1. beta-Y2Si2O7 (space group C2/m), (110) surface, 5.4 Å film: HSE06@PBE electron affinity 2.0 eV